Calculated properties

At the LDA on r2SCAN+rVV10 geometries level, the (10-10)-oriented 180° domain wall in Ga0.750Sc0.250N with the wurtzite structure (inversion boundary IDB* with zigzag structure, one sample of random alloy disorder on 216 sites) (remark: not checked against measurements) shows a domain wall energy density of 225 mJ/m².

At the r2SCAN+rVV10 level, the 180° ferroelectric domain wall parallel to (010) in the polar orthorhombic (Pca2_1) phase of ZrO2 (tetragonal distortion pattern preserved, polar layers offset by half a unit cell, strain perpendicular to the polar axis of +3% along a and 0% along b) (remark: not checked against measurements) shows a domain wall energy density of 243.7 mJ/m², a rigid-wall hopping barrier for one step, O staying in its cation tetrahedron of 23.5 mJ/m², a critical field for rigid domain-wall motion at 0 K with oxygen remaining in its cation tetrahedron of 1.4 MV/cm, a ΔP across the wall (O staying in its cation tetrahedron) of 93.2 μC/cm2 and an expansion normal to the domain wall of 11 pm.

At the LDA on r2SCAN+rVV10 geometries level, the (21-30)-oriented 180° domain wall in Al0.583Ga0.417N with the wurtzite structure (IDB* wall with one kink per 2.5 unit cells, moving by kink propagation, one random alloy configuration with 216 sites) (remark: not checked against measurements) shows a domain wall energy density of 345 mJ/m².

According to r2SCAN+rVV10, the (10-10)-oriented 180° domain wall in Al0.333Ga0.667N with the wurtzite structure (inversion boundary IDB* with zigzag structure, one sample of random alloy disorder on 216 sites) (remark: not checked against measurements) has a domain wall energy density of 325 mJ/m² and a mean Eb for domain wall motion by one step, wall kept flat of 561 mJ/m².

At the LDA on r2SCAN+rVV10 geometries level, the (21-30)-oriented 180° domain wall in InN with the wurtzite structure (IDB* model, kink interval 2½ cells, step mechanism: kink motion) (remark: not checked against measurements; one structure has almost no gap) shows a domain wall energy density of 257.4 mJ/m² and a DW migration barrier (whole wall, one step) of 142.4 mJ/m².

At the HSE06 on r2SCAN+rVV10 geometries level, the 180° domain wall on (11-20) in wurtzite Al0.083Ga0.917N (the armchair inversion boundary, one random arrangement of 240 sites) (remark: not checked against measurements) shows a domain wall energy density of 370 mJ/m² and a mean Eb for domain wall motion by one step, wall kept flat of 327 mJ/m².

At the PBEsol on r2SCAN+rVV10 geometries level, the 180° domain wall on (21-30) in wurtzite Al0.917B0.083N (an IDB* with a kink every 2½ cells, whose step moves those kinks, one random arrangement of 216 sites) (remark: not checked against measurements) shows a domain wall energy density of 278 mJ/m².

At the DFT-PBEsol level, the (10-10)-oriented 180° domain wall in SiC with the wurtzite structure ((10-10) inversion domain boundary, IDB* structure, εxx = εyy = -4% with z ∥ c) (remark: not checked against measurements) shows a domain wall energy density of 574.1 mJ/m², a DW migration barrier (whole wall, one step) of 1183.4 mJ/m² and a polarization change across the domain wall of 420.9 μC/cm2.

At the HSE06 on r2SCAN+rVV10 geometries level, the 180° ferroelectric domain wall parallel to (010) in the polar orthorhombic (Pca2_1) phase of Hf0.5Zr0.5O2 (with the tetragonal pattern reversed and the polar layers in register, which is locally Pbca, cations ordered in planes that alternate along c) (remark: not checked against measurements) shows a domain wall energy density of -9.6 mJ/m² and an energy barrier for rigid translation of the entire wall by one step, O crossing the cation plane of 247.5 mJ/m².

At the r2SCAN+rVV10 level, the 180° ferroelectric domain wall parallel to (010) in the polar orthorhombic (Pca2_1) phase of Hf0.929Si0.071O2 (tetragonal pattern in antiphase across the wall, in-register polar layers, local Pbca (space group 61) arrangement, 168-site random-alloy model, one configuration only) (remark: not checked against measurements) shows a domain wall energy density of 13 mJ/m².

According to DFT-PBEsol, the (21-30)-oriented 180° domain wall in GaP with the wurtzite structure (IDB* model, kink interval 2½ cells, step mechanism: kink motion) (remark: not checked against measurements) has a domain wall energy density of 272.3 mJ/m², a DW migration barrier (whole wall, one step) of 186.7 mJ/m² and a polarization change across the domain wall of 189.0 μC/cm2.

According to r2SCAN+rVV10, the (10-10)-oriented 180° domain wall in Al0.917Ga0.083N with the wurtzite structure (inversion boundary IDB* with zigzag structure, one sample of random alloy disorder on 216 sites) (remark: not checked against measurements) has a domain wall energy density of 263 mJ/m² and a mean Eb for domain wall motion by one step, wall kept flat of 557 mJ/m².

According to HSE06 on r2SCAN+rVV10 geometries, the 180° ferroelectric domain wall parallel to (100) in the polar orthorhombic (Pca2_1) phase of HfO2 (with the tetragonal pattern reversed and the polar layers in register, strained across the polar axis by +3% along a and 0% along b) (remark: not checked against measurements) has a domain wall energy density of 402.6 mJ/m² and an energy barrier for rigid translation of the entire wall by one step, O crossing the cation plane of 29.7 mJ/m².

According to r2SCAN on r2SCAN+rVV10 geometries, the (10-10)-oriented 180° domain wall in Al0.833B0.167N with the wurtzite structure (inversion boundary IDB* with zigzag structure, one sample of random alloy disorder on 216 sites) (remark: not checked against measurements) has a domain wall energy density of 243 mJ/m² and a mean Eb for domain wall motion by one step, wall kept flat of 461 mJ/m².

At the LDA on r2SCAN+rVV10 geometries level, the (11-20)-oriented 180° domain wall in AlN with the wurtzite structure (armchair IDB, -1% biaxial strain in the c-plane) (remark: not checked against measurements) shows a domain wall energy density of 327 mJ/m² and a DW migration barrier (whole wall, one step) of 327.6 mJ/m².

At the DFT-PBEsol level, the (11-20)-oriented 180° domain wall in GaN with the wurtzite structure (armchair IDB, -1% biaxial strain in the c-plane) (remark: not checked against measurements) shows a domain wall energy density of 395.2 mJ/m², a DW migration barrier (whole wall, one step) of 329.5 mJ/m² and a polarization change across the domain wall of 275.6 μC/cm2.

According to r2SCAN+rVV10, the (11-20)-oriented 180° domain wall in Al0.667Sc0.167Y0.167N with the wurtzite structure (armchair polarity-inversion boundary, single sample of random alloy occupancy over 240 sites) (remark: not checked against measurements) has a domain wall energy density of 195 mJ/m² and a mean Eb for domain wall motion by one step, wall kept flat of 138 mJ/m².

According to HSE06 on r2SCAN+rVV10 geometries, the head-to-tail 90° (011) wall in oIII-phase (Pca21) Hf0.75Zr0.25O2 (a twin that exchanges b and c, by the operation (a,c,-b), cations ordered with one Zr in each 12-atom cell) (remark: not checked against measurements; the cell's two walls differ) has a domain wall energy density of 563.9 mJ/m² and a rigid-wall hopping barrier for one step, O staying in its cation tetrahedron of 119.1 mJ/m².

At the DFT-r2SCAN level, the (21-30)-oriented 180° domain wall in ZnO with the wurtzite structure (IDB* structure, kink-kink separation 2.5 cells, kink-mediated wall motion using the existing kinks, ε_biax = +2% (⊥ polar axis)) (remark: not checked against measurements) shows a domain wall energy density of 163.1 mJ/m², a DW migration barrier (whole wall, one step) of 64.9 mJ/m² and a polarization change across the domain wall of 152.3 μC/cm2.

At the PBEsol on r2SCAN+rVV10 geometries level, the (11-20)-oriented 180° domain wall in Al0.833Yb0.167N with the wurtzite structure (armchair polarity-inversion boundary, single sample of random alloy occupancy over 240 sites) (remark: not checked against measurements) shows a domain wall energy density of 250 mJ/m² and a mean Eb for domain wall motion by one step, wall kept flat of 227 mJ/m².

According to r2SCAN+rVV10, the (10-10)-oriented 180° domain wall in MgSe with the wurtzite structure ((10-10) inversion domain boundary, IDB* structure, εxx = εyy = -3% with z ∥ c) (remark: not checked against measurements) has a domain wall energy density of 106 mJ/m², a DW migration barrier (whole wall, one step) of 245.9 mJ/m², an electric field that suppresses the barrier to collective motion of the entire domain wall at 0 K of 27 MV/cm and a polarization change across the domain wall of 112.4 μC/cm2.

According to HSE06 on r2SCAN+rVV10 geometries, the (10-10)-oriented 180° domain wall in Ga0.833In0.167N with the wurtzite structure (inversion boundary IDB* with zigzag structure, one sample of random alloy disorder on 216 sites) (remark: not checked against measurements) has a domain wall energy density of 280 mJ/m² and a mean Eb for domain wall motion by one step, wall kept flat of 552 mJ/m².

At the HSE06 on r2SCAN+rVV10 geometries level, the 180° domain wall on (11-20) in wurtzite Al0.917Gd0.083N (the armchair inversion boundary, one random arrangement of 240 sites) (remark: not checked against measurements) shows a domain wall energy density of 235 mJ/m² and a mean Eb for domain wall motion by one step, wall kept flat of 273 mJ/m².

According to LDA on r2SCAN+rVV10 geometries, the (11-20)-oriented 180° domain wall in Al0.500Mg0.250Zr0.250N with the wurtzite structure (armchair polarity-inversion boundary, single sample of random alloy occupancy over 240 sites) (remark: not checked against measurements; the walls aren't all flat) has a domain wall energy density of 167 mJ/m² and a mean Eb for domain wall motion by one step, wall kept flat of 98 mJ/m².

According to HSE06 on r2SCAN+rVV10 geometries, the (100) boundary between ferroelectric domains with polarizations 180° apart in tetragonal BaTiO3 (with a and b clamped to SrTiO3) (remark: not checked against measurements) has a domain wall energy density of 19.4 mJ/m².

At the r2SCAN+rVV10 level, the 180° ferroelectric domain wall parallel to (010) in the polar orthorhombic (Pca2_1) phase of Hf0.964Si0.036O2 (tetragonal pattern in antiphase across the wall, in-register polar layers, local Pbca (space group 61) arrangement, 168-site random-alloy model, one configuration only) (remark: not checked against measurements; a lower form on the path isn't counted) shows a domain wall energy density of -18 mJ/m².

At the LDA on r2SCAN+rVV10 geometries level, the (10-10)-oriented 180° domain wall in Ga0.750In0.250N with the wurtzite structure (inversion boundary IDB* with zigzag structure, one sample of random alloy disorder on 216 sites) (remark: not checked against measurements) shows a domain wall energy density of 294 mJ/m² and a mean Eb for domain wall motion by one step, wall kept flat of 529 mJ/m².

At the DFT-r2SCAN level, the head-to-tail 90° (101) wall in oIII-phase (Pca21) Zr0.75Hf0.25O2 (a twin that exchanges a and c, by the operation (c,-b,a), cations ordered with one Hf in each 12-atom cell) (remark: not checked against measurements) shows a domain wall energy density of 576.4 mJ/m², a rigid-wall hopping barrier for one step, O staying in its cation tetrahedron of 60.1 mJ/m² and a ΔP across the wall (O staying in its cation tetrahedron) of 71.9 μC/cm2.

According to r2SCAN on r2SCAN+rVV10 geometries, the 180° domain wall on (10-10) in wurtzite Ga0.870Sc0.130N (the zigzag inversion boundary IDB*, one random arrangement of 216 sites) (remark: not checked against measurements) has a domain wall energy density of 260 mJ/m² and a mean Eb for domain wall motion by one step, wall kept flat of 498 mJ/m².

At the PBEsol on r2SCAN+rVV10 geometries level, the (10-10)-oriented 180° domain wall in Al0.926Zn0.037Ti0.037N with the wurtzite structure (inversion boundary IDB* with zigzag structure, one sample of random alloy disorder on 216 sites) (remark: not checked against measurements) shows a domain wall energy density of 230 mJ/m² and a mean Eb for domain wall motion by one step, wall kept flat of 450 mJ/m².

According to RPA@r2SCAN on r2SCAN+rVV10 geometries, the (10-10)-oriented 180° domain wall in BN with the wurtzite structure (zigzag inversion domain boundary IDB*) (remark: not checked against measurements; in a short cell, with convergence untested) has a domain wall energy density of 844 mJ/m².

At the LDA on r2SCAN+rVV10 geometries level, the 180° ferroelectric domain wall parallel to (010) in the polar orthorhombic (Pca2_1) phase of Hf0.375Zr0.625O2 (tetragonal pattern in antiphase across the wall, in-register polar layers, local Pbca (space group 61) arrangement, 168-site random-alloy model, one configuration only) (remark: not checked against measurements) shows a domain wall energy density of -30 mJ/m² and a mean barrier for the wall to move one step, held flat (with oxygen crossing the cation plane) of 243 mJ/m².